Computed values

cluster of 5 Zn atoms on a single layer of 1T-PtSe₂, lowest in energy among the flat-lying isomers / r2SCAN+rVV10 (remark: the flat form isn't level) / d_min(Zn-Zn) in the cluster: 2.49 Å / d_min(Se_surf): 2.59 Å / overall charge state of the cluster from Bader charge analysis: 1.22 e / total Hirshfeld spin moment of the cluster: 0.0 Bohr magnetons / adhesion energy relative to the free cluster frozen in its supported geometry (positive = bound): 2.58 eV
Zn_4 cluster on the clean Ta-terminated θ-TaN(0001) surface, most stable 3D or vertical isomer / PBEsol (remark: the heaped form may be barely stable, or a saddle) / d_min(Zn-Zn) in the cluster: 2.40 Å / d_min(Ta_surf): 2.62 Å / overall charge state of the cluster from Bader charge analysis: -0.57 e / total Hirshfeld spin moment of the cluster: 0.0 Bohr magnetons / adhesion energy relative to the free cluster frozen in its supported geometry (positive = bound): 6.67 eV